| formula | space group | system | method | remark | result |
|---|---|---|---|---|---|
| GaP | P63mc, no. 186 | inversion boundary (IDB* model) with (11-20) boundary plane, image separation of 29 Å | TASK on r2SCAN geometries | not checked against measurements; a shift away from the gap comes only from the repetition | calculated decrease in band gap 0.019 eV; VBM shift relative to the perfect crystal -0.013 eV; E_CBM − E_CBM(perfect crystal) -0.031 eV |
| BN | F-43m, no. 216 | (111) ISF, biaxially stretched by 2% in the plane, recurring with a period of 48 Å | HSE06 on r2SCAN geometries | not checked against measurements; a shift away from the gap comes only from the repetition | calculated decrease in band gap -0.038 eV; VBM shift relative to the perfect crystal -0.006 eV; E_CBM − E_CBM(perfect crystal) 0.033 eV |
| GaAs | F-43m, no. 216 | (111) ISF, 3% out-of-plane compression, with work against the resulting constant stress counted in the energy, periodic array with 44 Å spacing | TASK on r2SCAN geometries | not checked against measurements; a shift away from the gap comes only from the repetition | calculated decrease in band gap 0.114 eV; VBM shift relative to the perfect crystal -0.010 eV; E_CBM − E_CBM(perfect crystal) -0.124 eV |
| CdTe | F-43m, no. 216 | coherent (111) twin boundary, rotational twin, out-of-plane strain of −3%, with the work done against the resulting stress, held constant, included, one boundary per 36 Å | HSE06 on r2SCAN geometries | not checked against measurements; a shift away from the gap comes only from the repetition | calculated decrease in band gap -0.012 eV; VBM shift relative to the perfect crystal -0.006 eV; E_CBM − E_CBM(perfect crystal) 0.007 eV |
| SiC | P63mc, no. 186 | (0001) double Shockley stacking fault (6,2), 4H, Zhdanov sequence towards the Si face, periodic images of the fault 50 Å apart | HSE06 on r2SCAN geometries | - | calculated decrease in band gap 0.700 eV; VBM shift relative to the perfect crystal 0.038 eV; E_CBM − E_CBM(perfect crystal) -0.661 eV; calculated bandgap of the fault-free crystal 3.139 eV |
| InP | P63mc, no. 186 | four-layer cubic inclusion on (0001), interface pair recurring every 55 Å | TASK on r2SCAN geometries | not checked against measurements; a shift away from the gap comes only from the repetition | calculated decrease in band gap 0.037 eV; VBM shift relative to the perfect crystal -0.003 eV; E_CBM − E_CBM(perfect crystal) -0.040 eV |
| InAs | F-43m, no. 216 | (111) ISF, biaxially stretched by 2% in the plane, recurring with a period of 49 Å | TASK on r2SCAN geometries | not checked against measurements; a shift away from the gap comes only from the repetition | calculated decrease in band gap -0.004 eV; VBM shift relative to the perfect crystal 0.003 eV; E_CBM − E_CBM(perfect crystal) 0.007 eV |
| InN | P63mc, no. 186 | inversion boundary (IDB* model) with (10-10) boundary plane, stretched by 3% perpendicular to the plane, with the work term for that constant stress included, periodic images 32 Å apart | HSE06 on r2SCAN geometries | not checked against measurements; a shift away from the gap comes only from the repetition | calculated decrease in band gap -0.010 eV; VBM shift relative to the perfect crystal 0.002 eV; E_CBM − E_CBM(perfect crystal) 0.012 eV |
| ZnS | F-43m | coherent twin boundary on (111), a rotation twin, under 2% tensile biaxial strain in the plane, repeated every 34 Å | HSE06 on r2SCAN geometries | not checked against measurements; a shift away from the gap comes only from the repetition | calculated decrease in band gap -0.015 eV; VBM shift relative to the perfect crystal -0.005 eV; E_CBM − E_CBM(perfect crystal) 0.010 eV |
| Ge | Fd-3m, no. 227 | (111) ISF, image separation of 46 Å | HSE06 on r2SCAN geometries | - | calculated decrease in band gap 0.139 eV; VBM shift relative to the perfect crystal 0.037 eV; E_CBM − E_CBM(perfect crystal) -0.103 eV; calculated bandgap of the fault-free crystal 0.752 eV |
| AlN | P63mc, no. 186 | I2 stacking fault on (0001), εxx = εyy = −2% with x and y in the plane, one per 50 Å in a periodic cell | TASK on r2SCAN geometries | not checked against measurements | calculated decrease in band gap 1.019 eV; VBM shift relative to the perfect crystal 0.160 eV; E_CBM − E_CBM(perfect crystal) -0.859 eV |
| ZnO | P63mc, no. 186 | inversion boundary (IDB* model) with (11-20) boundary plane, image separation of 29 Å | r²SCAN | not checked against measurements; a shift away from the gap comes only from the repetition | calculated decrease in band gap 0.005 eV; VBM shift relative to the perfect crystal 0.019 eV; E_CBM − E_CBM(perfect crystal) 0.014 eV |
| Si | Fd-3m, no. 227 | coherent (111) twin boundary, image separation of 34 Å | r²SCAN | not checked against measurements; a shift away from the gap comes only from the repetition | calculated decrease in band gap -0.012 eV; VBM shift relative to the perfect crystal 0.028 eV; E_CBM − E_CBM(perfect crystal) 0.040 eV |
| GaN | P63mc, no. 186 | I1 stacking fault on (0001), biaxially stretched by 2% in the plane, recurring with a period of 49 Å | TASK on r2SCAN geometries | not checked against measurements | calculated decrease in band gap 0.030 eV; VBM shift relative to the perfect crystal 0.006 eV; E_CBM − E_CBM(perfect crystal) -0.024 eV |
| C | Fd-3m, no. 227 | (111) ISF, 3% out-of-plane compression, with work against the resulting constant stress counted in the energy, periodic array with 46 Å spacing | r²SCAN | not checked against measurements; a shift away from the gap comes only from the repetition | calculated decrease in band gap -0.048 eV; VBM shift relative to the perfect crystal -0.023 eV; E_CBM − E_CBM(perfect crystal) 0.026 eV |
| AlAs | F-43m | coherent twin boundary on (111), a rotation twin, under 2% compressive biaxial strain in the plane, repeated every 36 Å | HSE06 on r2SCAN geometries | not checked against measurements; a shift away from the gap comes only from the repetition | calculated decrease in band gap -0.044 eV; VBM shift relative to the perfect crystal 0.012 eV; E_CBM − E_CBM(perfect crystal) 0.056 eV |
| CdS | P63mc | inversion domain boundary of the type IDB* on (11-20), repeated every 30 Å | r²SCAN | not checked against measurements; a shift away from the gap comes only from the repetition | calculated decrease in band gap -0.011 eV; VBM shift relative to the perfect crystal 0.009 eV; E_CBM − E_CBM(perfect crystal) 0.020 eV |
| BeO | P63mc | I1 stacking fault on (0001), repeated every 50 Å | r²SCAN | not checked against measurements | calculated decrease in band gap 0.019 eV; VBM shift relative to the perfect crystal 0.006 eV; E_CBM − E_CBM(perfect crystal) -0.013 eV |
| CdSe | F-43m, no. 216 | extrinsic SF on (111), image separation of 57 Å | TASK on r2SCAN geometries | not checked against measurements; a shift away from the gap comes only from the repetition | calculated decrease in band gap -0.002 eV; VBM shift relative to the perfect crystal 0.006 eV; E_CBM − E_CBM(perfect crystal) 0.009 eV |
| ZnTe | F-43m | antiphase boundary on (110), after sliding sideways from the ideal structure, under 3% tensile strain along the plane's normal, counting the work against that constant stress, repeated every 32 Å | TASK on r2SCAN geometries | not checked against measurements | calculated decrease in band gap 1.447 eV; VBM shift relative to the perfect crystal 0.546 eV; E_CBM − E_CBM(perfect crystal) -0.900 eV |
| ZnSe | F-43m | antiphase boundary on (110), after sliding sideways from the ideal structure, under 3% compressive strain along the plane's normal, counting the work against that constant stress, repeated every 30 Å | TASK on r2SCAN geometries | not checked against measurements | calculated decrease in band gap 1.572 eV; VBM shift relative to the perfect crystal 0.739 eV; E_CBM − E_CBM(perfect crystal) -0.833 eV |
| GaSb | F-43m, no. 216 | 3-layer microtwin on (111), interface pair recurring every 53 Å | TASK on r2SCAN geometries | not checked against measurements; a shift away from the gap comes only from the repetition | calculated decrease in band gap 0.006 eV; VBM shift relative to the perfect crystal 0.017 eV; E_CBM − E_CBM(perfect crystal) 0.011 eV |